Formula	Space group	Theory	Formation energy [eV per atom]
Nb₂Ba₃S₈	R3̄m	PBE	-1.53
Pt₃Rb₂Se₄	Fmmm	PBE	-0.69
RhMnAs	P4/nmm	r²SCAN	-0.35
ZnCo₂	Fd3̄m	PBE	0.14
YRu	Pm-3m	r²SCAN	-0.29